formula, symmetry, system, functional, remark, result
amorphous oxide with a metal composition of In:Ga:Zn = 2:1:3, -, "O atom (neighbours Zn at 1.95 Å (which has 4 O), Zn at 2.02 Å (4 O), In at 2.14 Å (5 O), In at 2.35 Å (5 O)), pristine structure from quench run 2", LAK ΔSCF on r2SCAN geometries, not checked against measurements; a learned potential made the glass, XPS chemical shift ΔEb of the O 1s level relative to its mean in the defect-free film 0.36 eV
amorphous In-Ga-Zn oxide (In:Ga:Zn = 3:1:2), -, "Ga atom (bonded to 4 O; 2.89 Å from the defect) at an O vacancy (charge +2; the missing O was bonded to 1 In, 1 Ga and 2 Zn; nearest metals Zn at 2.3 Å, In at 2.7 Å, Zn at 2.7 Å, Ga at 2.9 Å and Ga at 3.3 Å)", DFT (r2SCAN), such values missed their lab check; a learned potential made the glass, C_Q(⁷¹Ga) 19.0 MHz; electric field gradient asymmetry parameter 0.26
interstitial hydrogen near the interfaces of SiO2 with the two polar faces of GaN, -, "interface 2: SiO2 on the (000-1) N-terminated face of GaN, site 2.2 Å into the GaN, bonded to 1 N at q = +1, to 3 Ga at q = -1", TASK, one site in one model; the same calculation in HSE06 missed its lab check, "E(+1/-1) − EV, with EV of GaN 2.59 eV"
"N-adsorbed Ge(100) (θ = 12.5 N/nm², clean starting surface: p(2×2), buckled dimers)", -, "removal of one surface atom as Ge(g), A = 1.28 nm² per surface cell", RPBE//r2SCAN+rVV10, "not checked against measurements; a rebuilt layer, which a real surface needn't reach; an upper bound", "ΔE_removal at the most favorable site found, with any ligands drawn from the surface 3.56 eV"
wurtzite ZnO, P63mc, "vacancy of O next to a vacancy of O, net spin 0 μB at charge +2 and 1 μB at charge +1", hybrid DFT (HSE06), one charge is never the lowest (negative U), charge-state transition level (2+/+) referenced to the VBM 2.05 eV; charge-state transition level (2+/+) under the CBM 0.50 eV
"fluorinated α-Al2O3(1-102), with 8.2 terminal F and 8.2 bridging F per nm²", -, "recoil ejection of AlF from the surface, kick along the outward normal to the group AlF as a whole with ligands that it shared with its neighbours, which has 5 Al-O and 2 F-Al bonds to the surface and whose Al lies 3.19 Å below the highest atom, 1.22 nm² cell at 0 K", r2SCAN+rVV10 on r2SCAN geometries, not checked against measurements, neutral AlF removal energy at frozen geometry 15.21 eV
SiMeCl3 adsorbed on bare Cu(111), -, "coverage 1.14 per nm², intact", vdW-DF2, "the same calculation in r2SCAN+rVV10 missed its lab check; at best metastable, as a reacted form is lower in r2SCAN+rVV10", adsorbate binding energy Eb (more negative = stronger binding) -0.38 eV
Si dangling bond (backed by three O) with added F near the interface of SiO2 on Si(001) (model 4), -, "depth in a-SiO2 = 3.8 Å, relative to interface 1", HISS, one site in one model; shallow levels aren't counted; a lower structure may be missing, Fermi-level-independent charge state within the band gap of Si 0.00 e